Computed values

4H-SiC [P63mc], B on C's site next to interstitial O, in its lowest form at each charge by DFT-HSE06 (remark: a charge isn't stable at this strain; not checked against measurements) => strain-induced shift in formation energy under +2% in-plane biaxial strain on (001), q = +2, E$_F$ = E$_{VBM}$ -518 meV, E$_{form}$(ε = -1%) − E$_{form}$(ε = 0), uniaxial σ ∥ [100], q = +2, E$_F$ = E$_V$, lowest-energy orientation 213 meV, E$_{form}$(ε = +1%) − E$_{form}$(ε = 0), uniaxial σ ∥ [100], q = +2, E$_F$ = E$_V$, lowest-energy orientation -98 meV
wurtzite MgO with 4 Be for Mg in 16 formula units, lowest arrangement found, stress-free, space group Pmc21 by r²SCAN+rVV10 (remark: not checked against measurements; the wurtzite cell's phonons weren't tested) => average Mg–ligand bond length 2.018 angstrom, effective coordination number of Mg 4.6, average Be–ligand bond length 1.655 angstrom, effective coordination number of Be 3.8